Computed values

We ran r2SCAN+rVV10 on the band of the Hf-N stretch of N bonded to two C and Hf (mixed with the rock of CH3 bonded to C; skeletal bend at N bonded to two C and Hf; 2 modes per cell) at the reacting site after the step Si-H* + Hf(NEtMe)4 → Si-Hf(NEtMe)3* + HNEtMe on Si(111):H with one H on every atop site (1.2 nm² cell) (remark: not checked against measurements; this method's intensities are noisy on Si and Ge, and weak ones by twofold or more; the product may have lower forms) and found that its surface-normal component of the infrared intensity per cell is 0.0 km/mol. We ran DFT-PBEsol on the band of the Si-O stretch of OH bonded to Si (mixed with the bend of OH bonded to Si; motion of the slab's own bonds; 3 modes per cell) at the reacting site before the step O-H* + SiMe2(NMe2)2 → O-SiMe2(NMe2)* + HNMe2 on low-cristobalite SiO2(101) (single-silanol coverage: 4.9 nm⁻²) (1.6 nm² cell) (remark: not checked against measurements; rough, from few k-points) and found that its in-plane infrared intensity I_x + I_y per cell is 470 km/mol. When the band of the antisymmetric N-H stretch of hydrogen-bonded NH2 bonded to Si (6 modes per cell) on (10-10)-oriented β-Si3N4 with 4.5 NH2 and 4.5 NH surface species per nm² (1.3 nm² cell) is calculated with r2SCAN+rVV10 (remark: not checked against measurements), the surface-normal component of the infrared intensity per cell is 0.2 km/mol.